Simulation summary

Crystal  Space group  Theory  Longitudinal sound speed in the polycrystalline material [km/s]  Transverse elastic wave velocity in the polycrystal [km/s]  Elastic-constant Debye temperature T$_D$ [K]
TiVTaC3  Imm2  PBEsol  8.244  4.975  762.5
NaAcPb2SeS3  Immm  PBEsol  3.658  2.007  222.7
MgCdZnSe$_2$S  C2  PBEsol  4.299  2.059  238.2
TaVMoRh  F$\bar{4}$3m  PET-OMat-S (machine-learned potential)  5.209  2.545  342.4